Computed values

1. gaseous Si(SiH3)2, name: bis(silyl)silicon: binary-encounter-Bethe (BEB) theory on Hartree-Fock orbitals with an ωB97M-V threshold (remark: this method missed its lab check) peak total electron-impact ionization cross section 13.1 Å²
2. gaseous TiCl4(OMe2), name: tetrachloro(dimethyl ether)titanium: binary-encounter-Bethe (BEB) theory on G0W0 levels//ωB97X-D3(BJ) (remark: not checked against measurements) peak total electron-impact ionization cross section 25.0 Å², electron energy at the peak of the ionization cross section 73 eV
3. gaseous VOCl, name: chlorooxovanadium: binary-encounter-Bethe (BEB) theory on G0W0 levels//ωB97X-D3(BJ) (remark: not checked against measurements) peak total electron-impact ionization cross section 8.95 Å², electron energy at the peak of the ionization cross section 80 eV
4. gaseous FeF(CO)2, name: dicarbonylfluoroiron: binary-encounter-Bethe (BEB) theory on G0W0 levels//ωB97X-D3(BJ) (remark: not checked against measurements; a ground state's spin is unsure) peak total electron-impact ionization cross section 11.2 Å², electron energy at the peak of the ionization cross section 104 eV
5. gaseous SnCl3(NH2), name: amidotrichlorotin: binary-encounter-Bethe (BEB) theory on G0W0 levels//ωB97X-D3(BJ) (remark: this method missed its lab check) peak total electron-impact ionization cross section 16.1 Å²
6. gaseous GaH2Cl, name: chlorodihydridogallium: binary-encounter-Bethe (BEB) theory on Hartree-Fock orbitals with an ωB97M-V threshold (remark: this method missed its lab check) peak total electron-impact ionization cross section 6.94 Å²
7. gaseous GaF(OH)2, name: fluorodihydroxogallium: binary-encounter-Bethe (BEB) theory on G0W0 levels//ωB97X-D3(BJ) (remark: this method missed its lab check) peak total electron-impact ionization cross section 7.87 Å²
8. gaseous Nb(O)H3, name: trihydridooxoniobium: binary-encounter-Bethe (BEB) theory on G0W0 levels//ωB97X-D3(BJ) (remark: not checked against measurements) peak total electron-impact ionization cross section 7.62 Å², electron energy at the peak of the ionization cross section 76 eV
9. gaseous Se(iPr)2, name: diisopropylselenium: binary-encounter-Bethe (BEB) theory on Hartree-Fock orbitals with an ωB97M-V threshold (remark: this method missed its lab check) peak total electron-impact ionization cross section 20.5 Å²
10. gaseous InMe2(OPh), name: dimethyl(phenoxo)indium: binary-encounter-Bethe (BEB) theory on G0W0 levels//ωB97X-D3(BJ) (remark: this method missed its lab check) peak total electron-impact ionization cross section 27.2 Å²
11. gaseous HfCp(NH2)3, name: triamido(cyclopentadienyl)hafnium: binary-encounter-Bethe (BEB) theory on G0W0 levels//ωB97X-D3(BJ) (remark: not checked against measurements) peak total electron-impact ionization cross section 26.1 Å², electron energy at the peak of the ionization cross section 72 eV
12. gaseous GaCpMe, name: (cyclopentadienyl)(methyl)gallium: binary-encounter-Bethe (BEB) theory on G0W0 levels//ωB97X-D3(BJ) (remark: this method missed its lab check) peak total electron-impact ionization cross section 19.3 Å²
13. gaseous Ge(SH)2, name: bis(sulfanyl)germanium: binary-encounter-Bethe (BEB) theory on G0W0 levels//ωB97X-D3(BJ) (remark: this method missed its lab check) peak total electron-impact ionization cross section 12.7 Å²
14. gaseous GeMe2(tBu), name: (tert-butyl)dimethylgermanium: binary-encounter-Bethe (BEB) theory on G0W0 levels//ωB97X-D3(BJ) (remark: this method missed its lab check) peak total electron-impact ionization cross section 22.7 Å²
15. gaseous MgCp(tBu), name: (tert-butyl)(cyclopentadienyl)magnesium: binary-encounter-Bethe (BEB) theory on G0W0 levels//ωB97X-D3(BJ) (remark: this method missed its lab check) peak total electron-impact ionization cross section 27.4 Å²
16. gaseous YCl, name: yttrium monochloride: binary-encounter-Bethe (BEB) theory on G0W0 levels//ωB97X-D3(BJ) (remark: not checked against measurements) peak total electron-impact ionization cross section 9.98 Å², electron energy at the peak of the ionization cross section 51 eV
17. gaseous SiF3(NH3), name: amminetrifluorosilicon: binary-encounter-Bethe (BEB) theory on G0W0 levels//ωB97X-D3(BJ) (remark: this method missed its lab check) peak total electron-impact ionization cross section 9.31 Å²
18. gaseous ZnEt(NCO), name: ethyl(isocyanato)zinc: binary-encounter-Bethe (BEB) theory on G0W0 levels//ωB97X-D3(BJ) (remark: this method missed its lab check) peak total electron-impact ionization cross section 13.4 Å²
19. gaseous NiCl2(tmeda), name: dichloro(tetramethylethylenediamine)nickel: binary-encounter-Bethe (BEB) theory on G0W0 levels//ωB97X-D3(BJ) (remark: not checked against measurements) peak total electron-impact ionization cross section 31.6 Å², electron energy at the peak of the ionization cross section 80 eV
20. gaseous AlF(OH), name: fluoro(hydroxo)aluminium: binary-encounter-Bethe (BEB) theory on Hartree-Fock orbitals with an ωB97M-V threshold (remark: this method missed its lab check) peak total electron-impact ionization cross section 5.28 Å²
21. gaseous Zn(OH)(dmap), name: (1-dimethylamino-2-propoxo)(hydroxo)zinc: binary-encounter-Bethe (BEB) theory on Hartree-Fock orbitals with an ωB97M-V threshold (remark: this method missed its lab check) peak total electron-impact ionization cross section 20.2 Å²
22. gaseous Te(iPr)Cl, name: chloro(isopropyl)tellurium: binary-encounter-Bethe (BEB) theory on G0W0 levels//ωB97X-D3(BJ) (remark: this method missed its lab check) peak total electron-impact ionization cross section 17.9 Å²
23. gaseous Si(OEt)4, name: tetraethoxysilane (TEOS): binary-encounter-Bethe (BEB) theory on Hartree-Fock orbitals with an ωB97M-V threshold (remark: this method missed its lab check) peak total electron-impact ionization cross section 29.2 Å²
24. gaseous Mg(NH2)(NEtMe), name: amido(ethylmethylamido)magnesium: binary-encounter-Bethe (BEB) theory on G0W0 levels//ωB97X-D3(BJ) (remark: this method missed its lab check) peak total electron-impact ionization cross section 17.8 Å²